First-principles data

Within B3LYP-D4/C-PCM with no outer waters, [GeCl(OH)3] (solvent: water) (tetrahedral, S = 0) is found to have a O-H bond length of the most positive H of 0.973 Å, a zero-point energy of 107.8 kJ/mol and a coordination number of Ge of 4.
[Cu(C2H4NO2)(OH)]⁻(aq) (linear, singlet, ligand bound by 1 amine N; ligand, in any protonation state: glycinate) was studied in B3LYP-D4/C-PCM with no outer waters, where its O-H bond length of the most positive H equals 0.968 Å, its zero-point energy equals 214.3 kJ/mol and its coordination number of Cu equals 2.
the aqueous species WO3F(OH)²⁻ (distorted trigonal bipyramidal, singlet) was studied in B3LYP-D4/C-PCM with no outer waters, where its O-H bond length of the most positive H equals 0.970 Å, its zero-point energy equals 61.4 kJ/mol and its coordination number of W equals 5.
[Co(C2H3N)(H2O)5]2+ in water (octahedral, quartet, ligand bound by 1 N; ligand, in any protonation state: acetonitrile) was studied in B3LYP-D4/C-PCM with no outer waters, where its O-H bond length of the most positive H equals 0.971 Å, its zero-point energy equals 444.3 kJ/mol and its coordination number of Co equals 6.
Within B3LYP-D4/C-PCM with no outer waters, aqueous [Cu(CH2N5)(OH)]⁻ (linear, singlet, ligand bound by 1 ring N; ligand, in any protonation state: 5-aminotetrazolate) is found to have a O-H bond length of the most positive H of 0.968 Å, a zero-point energy of 170.1 kJ/mol and a coordination number of Cu of 2.
aqueous [Fe(NO3)(OH)(H2O)4]⁺ (octahedral, sextet, ligand bound by 1 O; ligand, in any protonation state: nitrate) was studied in B3LYP-D4/C-PCM with no outer waters (remark: a structure keeps a stray imaginary mode), where its O-H bond length of the most positive H equals 0.972 Å, its zero-point energy equals 335.1 kJ/mol and its coordination number of Fe equals 6.
Within B3LYP-D4/C-PCM with no outer waters, aqueous [InF3(H2O)4] (pentagonal bipyramidal, singlet) is found to have a O-H bond length of the most positive H of 0.971 Å, a zero-point energy of 267.7 kJ/mol and a coordination number of In of 7.
[CdCl3(H2O)3]⁻(aq) (six-coordinate, distorted octahedral, singlet spin state) was studied in B3LYP-D4/C-PCM with no outer waters, where its O-H bond length of the most positive H equals 0.971 Å, its zero-point energy equals 192.2 kJ/mol and its coordination number of Cd equals 6.
[Si(C3H2O4)(C3H3O4)(OH)(H2O)2] (solvent: water) (octahedral, singlet, ligand bound by 3 carboxyl O, protonated at carboxyl O; ligand, in any protonation state: malonate) was studied in B3LYP-D4/C-PCM with no outer waters, where its O-H bond length of the most positive H equals 0.973 Å, its zero-point energy equals 500.2 kJ/mol and its coordination number of Si equals 6.
[Zn(C2H8N2)(OH)(H2O)2]⁺ dissolved in water (distorted trigonal bipyramidal, singlet, ligand bound by 2 amine N; ligand, in any protonation state: ethylenediamine) was studied in B3LYP-D4/C-PCM with no outer waters, where its O-H bond length of the most positive H equals 0.971 Å, its zero-point energy equals 459.0 kJ/mol and its coordination number of Zn equals 5.
Within B3LYP-D4/C-PCM with no outer waters, aqueous [Ti(NH3)(H2O)5]³⁺ (octahedral, doublet) is found to have a O-H bond length of the most positive H of 0.972 Å, a zero-point energy of 421.1 kJ/mol and a coordination number of Ti of 6.
[Zn(C7H6N2)(OH)(H2O)2]⁺ dissolved in water (tetrahedral, singlet, ligand bound by 1 ring N, protonated at ring N; ligand, in any protonation state: benzimidazole) was studied in B3LYP-D4/C-PCM with no outer waters, where its O-H bond length of the most positive H equals 0.972 Å, its zero-point energy equals 476.5 kJ/mol and its coordination number of Zn equals 4.